InGaSe2, freestanding sheet, uniaxially strained in-plane by +1.6%, normal to a shortest lattice vector, remaining dimensions unchanged | SCAN (remark: doubtful) | electron affinity χ: 4.49 eV
VSSe, freestanding sheet, fixed MoSSe cell | DFT (r2SCAN) | electron affinity χ: 5.47 eV
BiSb3Se6, sheet | HSE06@PBE | electron affinity χ: 4.82 eV
WO2, freestanding sheet | hybrid DFT (HSE06) | electron affinity χ: 5.06 eV
MoO3, freestanding sheet | HSE03 | electron affinity χ: 6.54 eV
GeSe, freestanding sheet, biaxially strained in plane by +1.5% | DFT-LDA | electron affinity χ: 3.70 eV
CrSBr, freestanding sheet, uniaxial strain of -2.4% in the sheet plane, transverse to the shortest primitive vector | DFT (r2SCAN) | electron affinity χ: 5.41 eV
CdCl2, freestanding sheet | LAK | electron affinity χ: 3.83 eV
GeSSe, sheet | HSE06@PBE (remark: doubtful) | electron affinity χ: 5.77 eV
PbCl2, freestanding sheet, uniaxial strain εxx = +0.5%, x ∥ shortest lattice vector | hybrid DFT (HSE06) | electron affinity χ: 3.89 eV
Bi2Te2S, sheet | DFT (PBE) (remark: doubtful) | electron affinity χ: 4.22 eV
BiSbS3, freestanding sheet | LAK (remark: doubtful) | electron affinity χ: 4.96 eV
GeSb2Te4, freestanding sheet | SCAN (remark: doubtful) | electron affinity χ: 4.91 eV
GeSc2SeTe3, sheet, -0.5% biaxial strain in its plane | HSEsol (remark: doubtful) | electron affinity χ: 4.56 eV
PtPdSe2S2, sheet | PW91 (remark: doubtful) | electron affinity χ: 4.51 eV
W2S3Se, freestanding sheet | RPBE (remark: doubtful) | electron affinity χ: 3.76 eV